DFT results

r²SCAN predicts that Li6Bi2O7 (P21/c) has a states at Fermi level with spin-orbit coupling of 0.02 per eV per atom. r²SCAN gives tetragonal AgAlAu₅ (No. 123) a states at Fermi level with spin-orbit coupling of 0.27 per eV per atom. r²SCAN+rVV10 predicts that La8P3Te4S (R-3m) has an interband ε2 (3 eV) of 5.4 and an interband ε2 (5 eV) of 8.3. r²SCAN+U+rVV10 gives trigonal Mn₂NiO₆ (No. 162) a formation energy of -1.39 eV/atom.